Simulation summary

1. orthorhombic Ba(XeF2)5(AsF6)2 [Fmmm, no. 69]: r²SCAN number of electrons in occupied 5p states per Ba atom 6.0, barium 5p band centre (filled states only, valence band top at zero) -9.55 eV, number of electrons in occupied 4s states per As atom 0.6, arsenic 4s band centre (filled states only, valence band top at zero) -9.51 eV, number of electrons in occupied 4p states per As atom 0.9, arsenic 4p band centre (filled states only, valence band top at zero) -5.72 eV
2. monoclinic Y2MgMnO6 [C2/m, no. 12]: r2SCAN+U shifted to the HSE06 gap long-wavelength index of refraction 2.13, electronic dielectric constant 4.53, refractive index n (λ = 589 nm) 2.19, long-wavelength Δn 0.037, optical birefringence at 589 nm 0.038, reciprocal dispersive power 25
3. PuCl4 [Cmmm]: r2SCAN+rVV10 density of states effective mass for electrons 3.9 m_e, CB effective density of states at 300 K 2e+20 cm⁻³, ΔE to next CB (same spin) 0.01 eV, energy separation to the opposite-spin conduction band minimum 1.26 eV, mh 3.9 m_e, m*_DOS,h 3.3 m_e
4. hexagonal SrCuGe [P-6m2, no. 187]: r²SCAN bare plasma frequency ωpl 4.73 eV, square root of the mean-square Fermi velocity 5.85 ×10⁵ m/s, ρ·λ 14.7 ×10⁻¹⁶ Ω m², ħω_p,min 2.18 eV, largest principal value of ωp 5.58 eV, resistivity scaling figure of merit ρλ for the best axis 11.3 ×10⁻¹⁶ Ω m²